a freestanding Ga<sub>2</sub>O<sub>3</sub> membrane with (010) faces and 7 cation layers, taken from the β polymorph (C2/m) (indices defined for lattice constants 12.2, 3.0, 5.8 Å, nothing adsorbed) was studied in r2SCAN+rVV10 (remark: not checked against measurements; it may have no barrier to the lower form; only metastable), where its polar displacement of the cations relative to the anions in the film's middle (in-plane magnitude) equals 0.034 Å and its polar displacement of the cations relative to the anions in the film's middle (out-of-plane magnitude) equals 0.027 Å.

Within r2SCAN+rVV10, an unsupported 6-cation-layer Hf<sub>0.5</sub>Zr<sub>0.5</sub>O<sub>2</sub> (110) slab cleaved from the tetragonal P42/nmc phase (Miller indices referred to a 3.6 × 3.6 × 5.2 Å cell, alternating Hf and Zr planes, 1 HCl adsorbed per 26 Å² cell on each surface) (remark: not checked against measurements; it may have no barrier to the lower form; only metastable) is found to have a polar displacement of the cations relative to the anions in the film's middle (in-plane magnitude) of 0.081 Å and a polar displacement of the cations relative to the anions in the film's middle (out-of-plane magnitude) of 0.000 Å.

Within r2SCAN+rVV10, a free-standing (010) film of 6 cation layers cut from monoclinic (P21/c) HfO2 (bare) (remark: not checked against measurements) is found to have a polar displacement of the cations relative to the anions in the film's middle (in-plane magnitude) of 0.056 Å and a polar displacement of the cations relative to the anions in the film's middle (out-of-plane magnitude) of 0.000 Å.

a free-standing (100) film of 6 cation layers cut from rutile (P42/mnm) TiO2 (2×2 cell, with 3 × (O replaced by 2 F) on each face per 54 Å² cell) was studied in r2SCAN+rVV10 (remark: not checked against measurements), where its polar displacement of the cations relative to the anions in the film's middle (in-plane magnitude) equals 0.034 Å and its polar displacement of the cations relative to the anions in the film's middle (out-of-plane magnitude) equals 0.000 Å.

an unsupported 3-cation-layer ZrO<sub>2</sub> (011) slab cleaved from the monoclinic P21/c phase (pristine surface) was studied in r2SCAN+rVV10 (remark: not checked against measurements), where its polar displacement of the cations relative to the anions in the film's middle (in-plane magnitude) equals 0.062 Å and its polar displacement of the cations relative to the anions in the film's middle (out-of-plane magnitude) equals 0.000 Å.

Within r2SCAN+rVV10, a free-standing (110) film of 7 cation layers cut from zinc blende (F-43m) GaN (indices defined for lattice constants 4.5, 4.5, 4.5 Å, nothing adsorbed) (remark: not checked against measurements) is found to have a polar displacement of the cations relative to the anions in the film's middle (in-plane magnitude) of 0.029 Å and a polar displacement of the cations relative to the anions in the film's middle (out-of-plane magnitude) of 0.000 Å.